DFT-r2SCAN predicts that InB3As2Sb2 (space group C2) has a mean bond length at the As site for 3-fold coordination of 2.149 Å. DFT-HSE06 predicts that Al2B4AsP5 (space group Cm) has a mean bond length at the As site for 3-fold coordination of 2.090 Å and a mean bond length at the P site for 3-fold coordination of 2.092 Å. DFT-HSE06 predicts that triclinic Fe$_{4}$As$_{3}$PTe$_{4}$ (space group P1) has a mean bond length at the As site for 3-fold coordination of 2.319 Å. DFT-HSE06 gives monoclinic Al$_{2}$B$_{4}$As$_{3}$P$_{3}$ (space group Cm) a mean bond length at the As site for 3-fold coordination of 2.161 Å and a mean bond length at the P site for 3-fold coordination of 2.086 Å. r2SCAN+D3(BJ) gives monoclinic Sb$_{4}$AsPS$_{4}$ (space group Cm) a mean bond length at the As site for 3-fold coordination of 2.562 Å and a mean bond length at the P site for 3-fold coordination of 2.511 Å. DFT-r2SCAN predicts that monoclinic BaCaAu$_{2}$AsP (space group C2/m) has a mean bond length at the As site for 3-fold coordination of 2.621 Å and a mean bond length at the P site for 3-fold coordination of 2.488 Å. DFT-r2SCAN predicts that monoclinic Ba$_{2}$Ca$_{2}$Au$_{4}$AsP$_{3}$ (space group Cm) has a mean bond length at the As site for 3-fold coordination of 2.599 Å and a mean bond length at the P site for 3-fold coordination of 2.511 Å.